Computed values

Na2HfI6, neutral Na vacancy (V_Na) in a sheet, 36-atom cell; hybrid DFT (HSE06); work function 7.14 eV